First-principles data

## Ta3Al5 in P4/mmm
DFT-LDA results
N(E) within ~0.2 eV of EF: 0.458 states/eV per atom

## NbWS₄ (niobium tungsten sulfide) in P-6m2, #187
PBE+D3(BJ) results
N(E) within ~0.2 eV of EF: 0.423 states/eV per atom

## ordered Ta₀.₅Nb₀.₅C in R-3m, #166, at 6 GPa
r2SCAN meta-GGA results
N(E) within ~0.2 eV of EF: 0.319 states/eV per atom
Fermi-surface average of vF: 7.971 10⁵ m/s

## RuNiSi₄ (ruthenium nickel silicide) in R-3m, #166, at 7.5 GPa
GGA-PBE results
N(E) within ~0.2 eV of EF: 0.342 states/eV per atom

## Fe-Co-Ni compound Fe₅CoNi₄ in C2/m, #12
GGA-PBE results
N(E) within ~0.2 eV of EF: 0.785 states/eV per atom
spin polarization ratio near the Fermi energy: -54.66 %
largest local magnetic moment (spin contribution): 2.637 μ_B

## TaWSe4, sheet
DFT-LDA results
N(E) within ~0.2 eV of EF: 0.570 states/eV per atom

## Nb₄Zr₂C₃ (niobium zirconium carbide) in C2/m, #12, on the lattice of Nb4V2C3
r2SCAN meta-GGA results
N(E) within ~0.2 eV of EF: 0.555 states/eV per atom

## alpha-nickel(II) sulfide, +2.4% shear strain between [11-20] and [1-100]
BLYP results
N(E) within ~0.2 eV of EF: 0.716 states/eV per atom
Fermi-surface average of vF: 3.048 10⁵ m/s
elastic strain energy: 0.213 meV per atom
shear stress: 0.214 GPa

## NiSnN₂ (nickel tin nitride) in P3m1, #156
r2SCAN meta-GGA results
N(E) within ~0.2 eV of EF: 0.552 states/eV per atom
Fermi-surface average of vF: 3.250 10⁵ m/s

## β-tin silicon
GGA-PBE results
N(E) within ~0.2 eV of EF: 0.349 states/eV per atom
Fermi-surface average of vF: 12.62 10⁵ m/s

## TiNiTe₄ (titanium nickel telluride) in P2/m, #10
SCAN results
N(E) within ~0.2 eV of EF: 0.609 states/eV per atom

## Au₄NCl in I-4m2, #119, at 16 GPa
DFT-LDA results
N(E) within ~0.2 eV of EF: 0.204 states/eV per atom

## MnMoH (manganese molybdenum hydride) in P3m1, #156
GGA-PBEsol results
N(E) within ~0.2 eV of EF: 0.742 states/eV per atom
Fermi-surface average of vF: 2.862 10⁵ m/s

## HfTaNbN₃ (hafnium tantalum niobium nitride) in Imm2, #44
r2SCAN meta-GGA results
N(E) within ~0.2 eV of EF: 0.307 states/eV per atom

## HfTiIr2Si4 in Pm, at 1.5 GPa
GGA-PBE results
N(E) within ~0.2 eV of EF: 0.542 states/eV per atom

## 4H-silver, started as P63/mmc
DFT-LDA results
N(E) within ~0.2 eV of EF: 0.280 states/eV per atom

## Lu₂AuAlSe₅ (lutetium gold aluminum selenide) in P3m1, #156, at 2 GPa
TPSS results
N(E) within ~0.2 eV of EF: 0.147 states/eV per atom

## MoTaTe₄ (molybdenum tantalum telluride) in P-6m2, #187, +2% biaxial strain in the (0001) plane
rev-vdW-DF2 results
N(E) within ~0.2 eV of EF: 0.530 states/eV per atom
elastic strain energy: 8.338 meV per atom
mean biaxial stress (tension positive): 2.624 GPa

## Cu-Co-Ni-Al compound CuCoNi₂Al₄ in Pmmm, #47, -1% uniaxial strain along [010]
GGA-PBEsol results
N(E) within ~0.2 eV of EF: 0.463 states/eV per atom
elastic strain energy: 0.486 meV per atom
uniaxial stress (+ tensile, − compressive): -1.126 GPa

## Ru-Ir-Ni compound Ru₂IrNi in P3m1, #156
GGA-PBE results
N(E) within ~0.2 eV of EF: 1.060 states/eV per atom
direction-averaged Drude plasma frequency: 6.550 eV
ab-plane unscreened plasma frequency: 6.806 eV
Drude ħω_p (c-axis component): 6.005 eV
ρ0λ averaged over transport directions: 6.092 10⁻¹⁶ Ω m²
ρλ figure of merit for basal-plane transport: 5.802 10⁻¹⁶ Ω m²

## Pt-Ni-Al compound PtNi₂Al₃ in Fmm2, #42, +1.2% uniaxial strain along [100]
optB88-vdW results
N(E) within ~0.2 eV of EF: 0.392 states/eV per atom

## SrMnS3 in P63mc
DFT-LDA results
remark: doubtful
N(E) within ~0.2 eV of EF: 0.230 states/eV per atom
spin polarization ratio near the Fermi energy: -19.33 %

## TiNbS₄ (titanium niobium sulfide) in Cmmm, #65
GGA-PBEsol results
N(E) within ~0.2 eV of EF: 0.483 states/eV per atom
structural energy difference relative to the R-3m form: -189.7 meV per atom

## InBAs₂ in P3m1, #156
revPBE results
N(E) within ~0.2 eV of EF: 0.161 states/eV per atom
Fermi-surface average of vF: 3.616 10⁵ m/s